First-principles data

Within PBEsol on rescaled r2SCAN geometries, an unsupported 1.49-nm-thick nanosheet with (0001) faces, made of hexagonal ruthenium (Ru) [P6$_{3}$/mmc] (7-atomic-layer-thick film) (remark: this method missed its lab check on elements' work functions) is found to have a work function Φ of 5.14 eV.

OH-covered Mo(111) (1.2 nm² of surface per periodic cell) was studied in rev-vdW-DF2, where its work function for an areal density of 7.5 adsorbates per nm² equals 3.66 eV, its q$_{Bader}$ per adsorbate (average, 7.5 nm⁻²) equals -0.61 e, its work function for an areal density of 9.2 adsorbates per nm² equals 4.40 eV, its q$_{Bader}$ per adsorbate (average, 9.2 nm⁻²) equals -0.57 e, its work function for an areal density of 11.6 adsorbates per nm² equals 4.52 eV and its q$_{Bader}$ per adsorbate (average, 11.6 nm⁻²) equals -0.57 e.

Within rev-vdW-DF2, SiCl-covered Cu(111) (0.9 nm² of surface per periodic cell) is found to have a work function for an areal density of 1.1 adsorbates per nm² of 5.07 eV, a q$_{Bader}$ per adsorbate (average, 1.1 nm⁻²) of 0.23 e, a work function for an areal density of 3.3 adsorbates per nm² of 5.38 eV, a q$_{Bader}$ per adsorbate (average, 3.3 nm⁻²) of 0.07 e, a work function for an areal density of 4.4 adsorbates per nm² of 5.43 eV and a q$_{Bader}$ per adsorbate (average, 4.4 nm⁻²) of 0.04 e.